Q: What does PBEsol give for the zirconium hafnium oxide ZrHf3O8 (C222, no. 21)?
A: The density is 7.527 g/cm3, the avg. NN distance rNN is 2.050 angstrom, the a-axis lattice constant is 5.628 angstrom, the cell length b is 10.51 angstrom, the lattice parameter c is 5.628 angstrom and the average distance from the Hf site to its 6 nearest neighbors is 2.072 angstrom.

Task: estimate the PBEsol result for SnGe4SSe4 (C2/m, no. 12) (+1.5% (001) biaxial strain, out-of-plane dimension fixed).
Answer: strain energy 4.664 meV/atom and avg. in-plane stress (+ = tension) 2.305 GPa

Q: What does HSE06@PBE give for HgZn2CdSe2Te2 (Cmm2, no. 35) (strained +6.75% in shear between [010] and [100])?
A: The calculated Eg^dir is 0.863 eV.

Q: What does PBEsol give for intermetallic TiVMnRu (P4mm, no. 99) (fixed TiVMnFe cell)?
A: The avg. NN distance rNN is 2.461 angstrom and the average distance from the Ru site to its 14 nearest neighbors is 2.679 angstrom.